Simulation summary

We ran r2SCAN meta-GGA on rhombohedral KNbO3 (space group R3m) (remark: doubtful: two programs disagree under PBEsol) and found that its reflectance at 589 nm is 16.60 %, its refractive index at 193 nm is 0.823 and its extinction coefficient at 193 nm is 0.949. Experiment gives KNbO3 (amorphous) a refractive index of 2.119 (barrier layer amorphised by He ion implantation, waveguide mode profiling).

When CrC (space group P6_3/mmc) is calculated with r2SCAN meta-GGA, the reflectance at 589 nm is 53.60 %, the refractive index at 589 nm is 3.337, the refractive index at 193 nm is 2.322 and the extinction coefficient at 193 nm is 2.676.